Computed values

compound; symmetry; case; theory; remark; result
4H-SiC; P63mc; Ti on C's site, 4H polytype, hexagonal (h) C site, charge +1, 1 unpaired electron, Ti relaxed off the site, like an interstitial beside a vacancy, no free-carrier scattering, 1e20 defects/cm³, averaged over directions; r2SCAN + T-matrix and Boltzmann transport; "this method missed its lab check on dopants that give free carriers; the defect's scattering is probably a little low; leaves out scattering by the defect's spin or reorientation"; lattice thermal conductivity at 300 K with defect scattering from force-constant changes only 180 W/(m·K)
Ru; P63/mmc, no. 194; self-supporting film (orientation (11-20), thickness 0.68 nm), slab of 5 atomic layers, ordered Cl adlayer (5 atoms/nm²) on the top surface, 300 K, transport along [0001]; PBEsol on rescaled r2SCAN geometries; "not checked against measurements; functionals differ widely on its moments"; "width-normalised Sharvin conductance GSh/W 8.91 G₀/nm; ballistic conductance per unit cross-sectional area 1.03 ×10¹⁵ S/m²; ballistic conductance per area normalized to the bulk value 0.606; conductivity ratio σ/σ_bulk assuming equal, constant relaxation times 0.211; ballistic conductance normalised by that of the bare film for the same transport direction 0.718"
clean a-HfO2 slab; -; "surface Hf atom (bonded to 5 O, and to O of the adsorbate; 1.9 Å below the adsorbate-free surface's top heavy atom) beside reacted H2O (split into OH (on Hf) and H (on O)), areal coverage of 0.84 per square nanometer"; PBEsol ΔSCF on r2SCAN+rVV10 geometries; "its lab check passed, but had no case like this; one small patch, and a learned potential made the glass; its calibration, in a metal, may not carry over; other products may be lower; less sure for a transition metal in a compound"; binding energy Eb of the hafnium 4f7/2 level with respect to the vacuum level of the surface without adsorbates (calibrated to one measured line) 21.34 eV
β-Ga2O3; -; germanium-nitrogen pair (Ge_Ga–N_O), charge +1, spin 1/2, on the Ga site with 4 O at a mean 1.84 Å and the O site with 3 Ga at a mean 1.87 Å, about C1 symmetry, nucleus: O with 3 Ga at 1.85 to 1.95 Å, 2.66 Å from the atom with the most spin; DD-PBE0 on HSE06 geometries; -; "isotropic hyperfine interaction with the oxygen-17 nucleus -22.2 MHz; ¹⁷O anisotropic HFCC A_aniso (A∥ = A_iso + 2A_aniso) -10.9 MHz; ¹⁷O NQCC 5.28 MHz; net spin within the atom's Voronoi cell 0.061 electrons"
H-covered Co(0001) at a coverage of 6.3 H atoms/nm², starting from the clean surface; -; reaction H(g) → H(surface), in-plane supercell area: 0.63 nm2; rev-vdW-DF2//r2SCAN+rVV10; r2SCAN+rVV10 missed its lab check; average reaction energy from zero to this coverage -2.97 eV
an O vacancy near the interface of SiO2 on the polar faces of 4H-SiC; -; 3.1 Å into the amorphous SiO2 from interface 1, the Si face, (0001), of 4H-SiC against SiO2, total charge 0, reaction: Si-Si + a free H atom → Si• + H-Si, or a bridge of H; LC-ωPBE; "one path at one site in one model; not checked against measurements"; "transition-state energy referenced to the bare neutral site and an isolated H atom 1.50 eV; EFS relative to neutral site + free H atom -0.85 eV"
amorphous InGaZnO_x (In/Ga/Zn molar ratio 2/1/1); -; "O vacancy (charge +1; the missing O was bonded to 2 In, 1 Ga and 1 Zn; nearest metals Ga at 2.2 Å, Zn at 2.2 Å, In at 2.4 Å, In at 2.7 Å and In at 3.2 Å)"; HSE06 on r2SCAN geometries; "not checked against measurements; a learned potential made the glass; this form is never the stable one in HSE06"; "standard deviation σ of the entire In, Ga and H hyperfine pattern in ESR 418.0 mT; standard deviation of the full EPR spectrum due to In, Ga and H hyperfine splittings excluding the largest-contributing nucleus 34.4 mT; unpaired-spin participation ratio relative to the cell size (about 170 atoms) 0.033"
amorphous In-Ga oxide (In:Ga = 1:5); -; "O atom (of a hydroxyl; neighbours Ga at 1.99 Å (which has 5 O), Ga at 1.99 Å (4 O), Ga at 2.03 Å (5 O); H at 0.998 Å; 1.0 Å from the defect) at an O vacancy with two H 4.2 and 7.2 Å away (charge +2; as one H on metal and a hydroxyl; the missing O was bonded to 3 Ga; the metals nearest to the vacant site are Ga at 1.9 Å, Ga at 2.2 Å, Ga at 2.3 Å, Ga at 3.0 Å and Ga at 3.0 Å)"; LAK ΔSCF on r2SCAN geometries; "a learned potential made the glass; without the cell's charged background, about 0.2 eV higher per unit of positive charge"; XPS chemical shift ΔEb of the O 1s level relative to its mean in the defect-free film 2.16 eV